Compound & Theory & Remark & Distance to the nearest Cu atom (at its lowest site) [Å] & Height above the clean surface's outermost atom (at its lowest site) [Å] & Bader charge (at its lowest site) [e] & Magnitude of its Hirshfeld spin moment (at its lowest site) [μB] \\
\hline
single ruthenium adatom on Cu(111) whose surface layer is a quarter Pd & r²SCAN+rVV10 & the added element's arrangement is assumed & 2.40 & 1.76 & 0.16 & 2.63 \\